Calculated properties

Calculations on a neutral Y atom on Ga's site in N-adatom 2×2 surface of GaN(0001), covered with H (1.05 nm² cell) with rev-vdW-DF2//r2SCAN+rVV10 (remark: r2SCAN+rVV10 missed its lab check) yield a segregation energy from the fifth atomic layer to the top atomic layer (a covered site) (negative if favourable) of 0.37 eV, a segregation energy from the fifth atomic layer to the top atomic layer (a site that bears an adatom) (negative if favourable) of -1.43 eV and a segregation energy from the fifth atomic layer to the third atomic layer (negative if favourable) of -1.31 eV.
With rev-vdW-DF2//r2SCAN+rVV10, we obtain for a neutral O atom on N's site in GaN(000-1) surface with hydrogen adatoms (H on three top atoms in four, 1.05 nm² cell) (remark: r2SCAN+rVV10 missed its lab check; the polar slab has an unscreened field) a segregation energy from the fifth atomic layer to the top atomic layer (a covered site) (negative if favourable) of 0.83 eV and a segregation energy from the fifth atomic layer to the third atomic layer (negative if favourable) of -0.05 eV.